[r2SCAN+rVV10] clean Pt(111), butanethiol adsorbed, slab cell with a surface area of 1.07 nm² (remark: its electronic state is in doubt): nearest-neighbor distance from the molecule's S to surface Pt = 2.27 Å, Q_Bader(adsorbate) = 0.32 e